DFT results

DFT (PBE) run on TiUSb in P4/nmm finished: cell volume per atom = 23 Å3/atom